DFT results

α-cristobalite SiO2(101) with 4.9 single silanols per nm², band of the rock of CH3 bonded to C (mixed with the C-O stretch of O bonded to Al and C; the 2nd highest in wavenumber of 3 such; one mode per cell) at the reacting site after the step O-SiMe3* + AlMe2(OiPr) → O-AlMe(OiPr)* + SiMe4 (earlier: SiMe3(NMe2) binds at O-H and loses NMe2 as HNMe2), 1.6 nm² cell by rev-vdW-DF2 (remark: not checked against measurements; the product may have lower forms) → out-of-plane IR intensity per cell 5.3 km/mol